First-principles data

Calculations on migration of Th atoms through the bulk iridium lattice with DFT (PBEsol) (remark: the same calculation in r2SCAN missed its lab check) yield a ΔE_sub of Th relative to the most stable Th state there of 0.00 eV and a relative energy of the substitutional Th–vacancy pair on Ir sites, referenced to the most stable Th state there of 0.73 eV.